Calculated properties

Within DFT-PBEsol, YInSn (P3m1) is found to have a calculated band gap of 0.00 eV.
Within r²SCAN+D3(BJ), a neutral O interstitial in In3Ga5Se4S4 (P1) (32-atom cell) is found to have a maximum host-atom displacement of 0.462 Å.
Within DFT-PBEsol, a tetragonal TaNb2Si2(1 0 0) slab (P4/mbm) (13.4 Å thick layer) is found to have a density of states within about 0.2 eV of the Fermi energy of 0.580 states/eV per atom.
A neutral Ta vacancy (next to 5 As, 3 P and 3 Ta) in Ta3MoAs4P4 (Cm) (36-atom cell, from the pure elements) was studied in r²SCAN+SOC (remark: doubtful: it includes the strain energy of another functional's geometry), where its formation enthalpy equals 4.73 eV.